Simulation summary

| Crystal | Space group | Case | Theory | Result | expt. |
|---|---|---|---|---|---|
| β-Ge3N4 | P63/m | - | PET-MAD-S 1.6 (machine-learned potential) | volume 12.3 A^3/atom | - |
| vanadium hafnium niobium oxide VHf2NbO8 | I-4, #82 | same cell size and shape as AlHf2NbO8 | r2SCAN | nearest-neighbor distance averaged over all atoms 1.942 Å; V-site bond length averaged over the 4 nearest neighbours 1.934 Å | - |
| TlBiS2 | R-3m | at 1 GPa | PW91 | calculated electronic band gap 0.45 eV | TlBiS2 (R-3m) at ambient pressure: band gap 0.4 eV |
| InAg3O2 | Cmce | - | PBEsol | volume 18.5 A^3/atom | - |